{"compound": "Ru(CH2CHCHCH2)(CO)2/Ru(0001)", "method": "rev-vdW-DF2", "shortest Ru(adsorbate)–Ru(surface) bond length [Å]": 2.43, "closest C(ads)–Ru(surf) contact [Å]": 1.96, "closest H(ads)–Ru(surf) contact [Å]": 1.95, "intramolecular C–H bond length of the adsorbed species [Å]": 1.16, "d_max(Ru-C) within the adsorbate [Å]": 2.26, "longest C–C bond in the adsorbed species [Å]": 1.49}